| Compound | Theory | Remark | Result |
|---|---|---|---|
| InGaP2 (100) (P-4m2) [zincblende (110)] with a gallium oxide (100) (C2/m) overlayer | r2SCAN+rVV10 | - | work of separation per unit area 0.505 J/m^2; minimum distance across the interface d_min 2.35 Å; interfacial dipole shift 0.323 eV |
| zirconia (111) (Fm-3m) with a titanium carbide (100) (Fm-3m) overlayer | r2SCAN+rVV10 | this method failed a lab check: work of separation | work of separation per unit area 1.25 J/m^2 |